With AMSET without the carriers' screening of phonons (r2SCAN's bands fitted to HSE06's, without spin-orbit coupling), we obtain for alpha-ZrNI in Pmmn (temperature: 900, bands: hse06, carriers: electrons, doping: 18) a Seebeck coefficient with 10¹⁸ electrons per cm³ at 900 K by AMSET of -553 μV/K, a peak power factor with electrons at 900 K by AMSET of 4.3 μW/(cm K²), a peak power factor with electrons at 900 K by AMSET along the best axis of 7.0 μW/(cm K²), a ratio of the best axis's peak power factor with electrons at 900 K by AMSET to the worst axis's at that doping of 1000 and a peak figure of merit with electrons at 900 K for an assumed lattice of 0.33.